## Al2BaSi2 (space group I4/mmm, #139), r2SCAN-relaxed structure
r²SCAN + spin-orbit coupling + Boltzmann transport with a constant mean free path results
remark: the same calculation in r2SCAN missed its lab check; a component's sign depends on the scattering that is assumed
initial slope dρ_H/dB of the ordinary Hall resistivity for B ∥ a at 295 K (negative if electron-like): 13.6 ×10⁻¹⁰ m³/C
low-field ordinary R_H (295 K, H ∥ c): 0.183 ×10⁻¹⁰ m³/C
orientationally averaged weak-field ordinary Hall coefficient at 295 K: 9.13 ×10⁻¹⁰ m³/C